DFT results

Hf(N(CH3)2)2(NH2)Cp adsorbed on Hf/N-terminated HfN(100); rev-vdW-DF2; d_min(Hf–N), adsorbate Hf to surface N 2.37 Å; shortest hafnium-hafnium bond from adsorbate to surface 3.23 Å; d_min(N–Hf), adsorbate N to surface Hf 2.25 Å; longest Hf-N bond length in the adsorbate 2.44 Å; longest C-N bond length in the adsorbate 1.48 Å; longest Hf-C bond length in the adsorbate 2.58 Å